Simulation summary

monoclinic Na2LaAcSe4 (P2/m) / r2SCAN+rVV10 / mean Bader basin volume V_Bader of Na: 10.1 Å3 / mean Bader basin volume V_Bader of La: 22.2 Å3 / mean Bader basin volume V_Bader of Ac: 25.4 Å3 / mean Bader basin volume V_Bader of Se: 41.1 Å3
tetragonal Cu5SeS2 (I4/mmm) / r2SCAN+rVV10 / mean Bader basin volume V_Bader of Cu: 12.0 Å3 / mean Bader basin volume V_Bader of Se: 19.1 Å3 / mean Bader basin volume V_Bader of S: 22.4 Å3
trigonal LiYPd2P2 (P-3m1) / r²SCAN / mean Bader basin volume V_Bader of Li: 3.1 Å3 / mean Bader basin volume V_Bader of Y: 14.8 Å3 / mean Bader basin volume V_Bader of Pd: 19.0 Å3 / mean Bader basin volume V_Bader of P: 19.9 Å3
rhombohedral Li7N2Cl (R-3m) / r²SCAN / mean Bader basin volume V_Bader of Li: 3.5 Å3 / mean Bader basin volume V_Bader of N: 30.7 Å3 / mean Bader basin volume V_Bader of Cl: 32.3 Å3
Cs3Rb(SeO3)2 (P-3m1) / r2SCAN+rVV10 / mean Bader basin volume V_Bader of Cs: 36.2 Å3 / mean Bader basin volume V_Bader of Rb: 23.4 Å3 / mean Bader basin volume V_Bader of Se: 21.1 Å3 / mean Bader basin volume V_Bader of O: 17.4 Å3
Na2YTiS4 (P2/m) / r²SCAN / mean Bader basin volume V_Bader of Na: 9.1 Å3 / mean Bader basin volume V_Bader of Y: 13.9 Å3 / mean Bader basin volume V_Bader of Ti: 10.5 Å3 / mean Bader basin volume V_Bader of S: 30.8 Å3
tetragonal K2Li2SeS (P4mm) / r²SCAN / mean Bader basin volume V_Bader of K: 22.2 Å3 / mean Bader basin volume V_Bader of Li: 3.8 Å3 / mean Bader basin volume V_Bader of Se: 44.5 Å3 / mean Bader basin volume V_Bader of S: 41.3 Å3
cubic AgInGa (F-43m) / r²SCAN / mean Bader basin volume V_Bader of Ag: 21.8 Å3 / mean Bader basin volume V_Bader of In: 23.0 Å3 / mean Bader basin volume V_Bader of Ga: 20.8 Å3
tetragonal BaGdCo2O5 (P4/mmm) / r2SCAN+U / mean Bader basin volume V_Bader of Ba: 21.6 Å3 / mean Bader basin volume V_Bader of Gd: 13.7 Å3 / mean Bader basin volume V_Bader of Co: 9.3 Å3 / mean Bader basin volume V_Bader of O: 12.2 Å3
tetragonal MgRuSi (P4/nmm) / r²SCAN / mean Bader basin volume V_Bader of Mg: 6.7 Å3 / mean Bader basin volume V_Bader of Ru: 21.1 Å3 / mean Bader basin volume V_Bader of Si: 22.2 Å3
orthorhombic Sr4InBi (Pmmn) / r²SCAN / mean Bader basin volume V_Bader of Sr: 24.5 Å3 / mean Bader basin volume V_Bader of In: 63.6 Å3 / mean Bader basin volume V_Bader of Bi: 64.1 Å3
monoclinic BiWO4F (C2/m) / r²SCAN / mean Bader basin volume V_Bader of Bi: 17.1 Å3 / mean Bader basin volume V_Bader of W: 12.0 Å3 / mean Bader basin volume V_Bader of O: 17.8 Å3 / mean Bader basin volume V_Bader of F: 16.9 Å3